At the r2SCAN level, an In atom (bonded to 6 O; 2.97 Å from the defect) at interstitial H (charge -1; as a hydroxyl; nearest metals Ga at 2.4 Å, In at 2.6 Å, In at 2.7 Å, In at 2.8 Å and In at 2.9 Å) in amorphous oxide of In and Ga in the atomic ratio 3:1 (remark: such values missed their lab check, which had only other elements; a learned potential made the glass; metals trap two of the electrons, and in HSE06 such forms are almost never as stable as charge +1; includes a lasting rearrangement of the glass; the sign means little, as η is near 1) shows a ¹¹⁵In NMR quadrupolar coupling parameter C_Q of 233 MHz and an EFG asymmetry parameter η of 0.95.

At the HSE06 level, C on B's site next to N on B's site in h-BN in P63/mmc (at the measured lattice, charge 0, spin 1/2, about C1 symmetry, nucleus: B with 3 N at 1.46 to 1.48 Å, 2.5 Å from the atom with the most spin) shows a nuclear quadrupole coupling constant of ¹¹B of 3.29 MHz, an EFG asymmetry parameter η of 0.10, a N↑ − N↓ in the atom's Voronoi cell of 0.046 electrons, a s-orbital spin population in the atom's PAW sphere of 0.004 electrons and a p-orbital spin population in the atom's PAW sphere of 0.025 electrons.

At the HSE06-D3(BJ)//r²SCAN+rVV10 level, the ligand transfer F* + SiCl2(CH3)2 → Cl* + SiFCl(CH3)2, which hands Cl to a top In atom (originally bonded to 6 F) on InF₃(01-12) (1.17 nm² cell) (remark: r2SCAN+rVV10 missed its lab check on barriers; a more strongly bound state lies off this path) shows an overall energy barrier, desorption included (largest energy rise from any state to any later state) of 0.43 eV.

According to r2SCAN, the fluorine–carbon complex (F_O–C_O) in quartz (SiO₂) in P3₂21 (net spin 0 μB at charge +3 and 1 μB at charge +2) (remark: one charge is never the lowest (negative U); the pair isn't bound at some charges; an unsure charge correction; such values missed their lab check) has an E(q = +3, R_eq of q = +2) − E(q = +3, R_eq of q = +3) of 1.46 eV, a Huang–Rhys factor on the q = +3 potential energy surface, starting from the q = +2 structure of 25, a ħω_eff, charge state q = +3, along the +3/+2 configuration coordinate of 51 meV, an E(q = +2, R_eq of q = +3) − E(q = +2, R_eq of q = +2) of 1.55 eV, a Huang–Rhys factor on the q = +2 potential energy surface, starting from the q = +3 structure of 26 and a ħω_eff, charge state q = +2, along the +3/+2 configuration coordinate of 52 meV.

At the r²SCAN+rVV10 level, initially bare Si(100), with buckled dimers (p(2×2)), after adsorbing 0.8 S per nm² (1.18 nm² cell) shows a broken backbonds per supercell of 0.

At the r²SCAN molecular dynamics level, the recoil ejection of Mg from the surface of Cl-modified MgO(100) (O → 2 Cl, 0.7 per nm²), initially bare (kick along the outward normal to the Mg atom, which has 4 Mg-O and 1 Mg-Cl bonds to the surface and lies 2.45 Å below the highest atom, 1.41 nm² cell at 0 K, one trajectory after a recoil of 12.66 eV) shows a rise in potential energy 5.43 fs into the simulation of 0.80 eV, a rise in potential energy 11.16 fs into the simulation of 2.42 eV, a rise in potential energy 16.38 fs into the simulation of 3.96 eV, a rise in potential energy 23.49 fs into the simulation of 5.89 eV, a rise in potential energy 32.1 fs into the simulation of 7.84 eV and a rise in potential energy 40.68 fs into the simulation of 8.99 eV.

According to r²SCAN-D4/SMD//B3LYP-D4, the aqueous Si-N bond-breaking etch reaction between two HF molecules and the Si(NH₂)F₂-NHSiH₃ cluster model of SiN_x (3 further explicit waters, etchant at 1 mol/L, its parts already together, associative path) (remark: this method missed its lab check) has a ΔG of the product complex vs. separated reactants (25 °C) of -125.6 kJ/mol.

According to PBE0-D3(BJ)//ωB97X-D3(BJ), the reactant complex of the gas-phase ligand exchange Sn(N(CH3)2)4 + AlCl3 → Sn(N(CH3)2)3Cl + Al(N(CH3)2)Cl2 (singlet) (remark: not checked against measurements) has an enthalpy change from the free reactants at 298 K of -187.1 kJ/mol.

According to LAK on r²SCAN geometries, a Zn atom (with a share of the trapped electrons; neighbours O at 2.01, 2.05 and 2.17 Å; nearest metal In at 2.77 Å; 4.71 Å from the defect) at interstitial H (charge -1; as a hydroxyl; nearest metals Zn at 2.2 Å, In at 2.4 Å, In at 2.6 Å, Zn at 2.7 Å and Zn at 2.8 Å) in a-In–Ga–Zn–O with cation ratio In:Ga:Zn = 2:1:3 (remark: such values missed their lab check; a learned potential made the glass; it may ionize in a larger cell; metals trap two of the electrons, and in HSE06 such forms are almost never as stable as charge +1) has a ⁶⁷Zn quadrupole coupling constant (C_Q) of 12.7 MHz and an EFG asymmetry parameter η of 0.78.

At the r2SCAN level, polar orthorhombic (Pca21) HfO2 with Sc on 6.25% of the cation sites and compensating vacancies on 1.56% of the O sites ((001) film at +2% biaxial strain, one quasi-random Hf30Sc2O63 cell, lowest unconstrained path found for polarization reversal in 32 formula units) (remark: not checked against measurements; the path passes a structure below both polar states) shows a switching barrier E_b of 8.9 meV per formula unit.

According to rev-vdW-DF2 with spin-orbit coupling, an AbbA BccB-stacked parallel GaSe bilayer (at -4% biaxial strain, sites lettered from the bottom, anions in capitals) (remark: not checked against measurements) has a calculated band-gap energy of 1.92 eV.

At the rev-vdW-DF2 level, the reaction AlH3(N(CH3)3)* → AlH3* + N(CH3)3* on Al/Ni-terminated NiAl(110) precovered with 3.0 Me-amd per nm² (1.64 nm² cell, Me-amd: N,N'-dimethylacetamidinate) (remark: this method missed its lab check on clean surfaces' barriers; getting through the layer probably has a higher barrier) shows a forward activation barrier from the adsorbed reactant of 0.65 eV and a transition-state energy relative to the gas-phase reactant of 0.24 eV.

According to r2SCAN, an O vacancy filled by one H in amorphous In-Ga-Sn oxide, In:Ga:Sn atomic ratio 1:1:1 (mean over sites) (remark: a learned potential made the glass; not checked against measurements; leaves out levels buried in the valence band, so may be too shallow; some of its traps are shallow in r2SCAN, and may ionise in a larger cell) has a filled Kohn-Sham defect level relative to the conduction band minimum, charge -1 of -0.23 eV.

According to binary-encounter-Bethe (BEB) theory on G0W0 levels//ωB97X-D3(BJ), gaseous Sb(SH) (name: (sulfanyl)antimony) (remark: this method missed its lab check) has a maximum total electron ionization cross section σ_max of 9.79 Å².

According to LAK on r²SCAN geometries, a Zn atom (with a share of the trapped electrons; neighbours O at 1.94, 2.00 and 2.09 Å; nearest metal Ga at 2.40 Å; 4.02 Å from the defect) at interstitial H (charge -1; as a hydroxyl; nearest metals Zn at 2.2 Å, Zn at 2.4 Å, Zn at 2.5 Å, Zn at 2.6 Å and Zn at 2.7 Å) in amorphous Ga-Zn oxide (Ga:Zn = 1:2) (remark: such values missed their lab check; a learned potential made the glass; metals trap two of the electrons, and in HSE06 such forms are almost never as stable as charge +1; includes a lasting rearrangement of the glass) has a ⁶⁷Zn quadrupole coupling constant (C_Q) of -19.8 MHz and an EFG asymmetry parameter η of 0.27.

According to HSE06, manganese incorporated on the barium sublattice in tetragonal perovskite BaTiO₃ (remark: the perfect host is probably unstable at 0 K; this method missed its lab check) has a maximum stable charge state of 1 e.

According to transition-state theory with Eckart tunneling on ωB97M-V//ωB97X-D3(BJ), the gas-phase protolysis AlH(CH3)2 + (CH3)3CNH2 → Al((CH3)3CNH)(CH3)2 + H2 (remark: this method missed its lab check on rates) has a log10 of the high-pressure-limit rate constant (cm³ molecule⁻¹ s⁻¹) at 100 °C of -15.9, a log10 of the high-pressure-limit rate constant (cm³ molecule⁻¹ s⁻¹) at 200 °C of -15.7, a log10 of the high-pressure-limit rate constant (cm³ molecule⁻¹ s⁻¹) at 300 °C of -15.6 and a log10 of the high-pressure-limit rate constant (cm³ molecule⁻¹ s⁻¹) at 400 °C of -15.5.

At the HSE06 + one-dimensional multiphonon theory level, rhenium incorporated on the zinc sublattice in zincite (ZnO) (net spin 2 μB at charge +3 and 3 μB at charge +2) (remark: from an extrapolated curve; such values missed their lab check badly, and real capture can be far faster) shows a σ_n(T = 300 K) for direct multiphonon capture of an electron at a defect of charge +3 of 4.2e-14 cm², a σ_n(T = 150 K) for direct multiphonon capture of an electron at a defect of charge +3 of 7e-15 cm², an electron trapping coefficient at 300 K via direct multiphonon emission, trap charge state +3 prior to capture of 9.9e-07 cm³/s and a local Arrhenius activation energy of the electron-capture cross-section σ_n at about 300 K, trap charge +3 before capture of 0.05 eV.

At the LDA level, polar orthorhombic HfO₂ (space group 29) with cation-site Sc at 12.5% and compensating O vacancies on 3.12% of the O sublattice (clamped to the polar phase's (001) plane at +2% biaxial strain, in its own lowest orientation, one quasi-random Hf28Sc4O62 cell) (remark: not checked against measurements) shows a min(a_pc, b_pc, c_pc) of 4.920 Å, an intermediate axis length of the pseudocubic unit cell of 5.086 Å and a length of the longest pseudocubic cell edge of 5.257 Å.

According to r²SCAN molecular dynamics, the recoil ejection of HfF from the surface of F-modified hydroxylated m-HfO₂(-111) (2.3 terminal + 2.3 bridging OH/nm², 3.1 OH/nm² replaced by F) (kick along the outward normal to the group HfF as a whole with ligands that it shared with its neighbours, which has 6 Hf-O and 1 F-Hf bonds to the surface and whose Hf lies 2.66 Å below the highest atom, 1.31 nm² cell at 0 K) (remark: not checked against measurements) has an estimated outward kinetic energy E_k retained by HfFO₂ after ejection by a recoil of 29.79 eV of 9.28 eV.

At the PBEsol on r²SCAN geometries level, dissolved Mo in HfC in Fm-3m (rich limits set by the pure elements or spontaneous vacancies, ignoring other compounds) (remark: the same calculation in r2SCAN missed its lab check; this route is in doubt) shows a Q (V_Hf mechanism, equilibrium, Hf-rich, from the most stable site) of 13.32 eV and a C-rich equilibrium activation enthalpy of diffusion via V_Hf, with its most stable site as the zero of energy of 12.10 eV.

At the rev-vdW-DF2 level, SiH₃CH₃(ads) → SiH₂CH₃(ads) + H(ads) on MoSi₂(112) (tetragonal, Si termination, F precoverage 16.9 nm⁻²) (1.24 nm² cell) (remark: this method missed its lab check on clean surfaces' barriers; the layer has a lower arrangement that the search missed; the surface itself rearranges; the layer rearranges into a higher form than its reference, and a lower one may exist; may include a further rebuilding of the surface; only an estimate, as no saddle converged; it binds differently on the clean surface) shows a difference in gas-referenced transition-state energy between the covered and clean surfaces (covered − clean) of 1.22 eV.

According to r2SCAN, an O atom (bonded to 4 Zn; 3.50 Å from the defect) at interstitial H (charge -1; as H on metal; nearest metals Zn at 1.7 Å, Zn at 1.7 Å, Zn at 2.2 Å, Zn at 2.8 Å and Zn at 3.4 Å) in amorphous oxide of Ga and Zn in the atomic ratio 1:5 (remark: not checked against measurements; a learned potential made the glass; usually not the lowest form at this charge; without the cell's charged background, about 0.2 eV higher per unit of positive charge; with the core hole its sign may differ) has an initial-state contribution to the O 1s binding energy shift from the average over O atoms in the defect-free film of -0.02 eV and an initial-state ΔBE(O 1s) vs. the same atom without the defect of 0.03 eV.

At the r²SCAN ΔSCF on HSE06 geometries level, an O atom (bonded to 1 Si at 1.67 Å and 2 Al at 1.76 to 1.79 Å; 3.1 Å from the defect's centre; 2.3 Å into the amorphous Al2SiO5 from the interface at the Ga face (0001) of GaN) at a Ga dangling bond (backed by three N) with added Cl (charge 0; 0.1 Å into the GaN from the interface at the Ga face (0001) of GaN) in a stack of Al₂SiO₅/GaN(0001) interface (remark: atoms' shifts narrowly missed their lab check; one small model of the interface; includes a wider rearrangement of the stack) shows an O 1s XPS peak shift toward higher binding energy from the average position inside the amorphous Al₂SiO₅ before the defect is introduced of 0.56 eV.